Calculated properties

Calculations on Ti6ZrSi4 (#166) with DFT-r2SCAN yield a density of 4.630 g/cm³, a mean distance to the nearest neighbour of 2.647 Å, a lattice constant a of 5.416 Å, a lattice constant c of 20.79 Å and a mean distance from Si to its 10 nearest neighbours of 2.779 Å.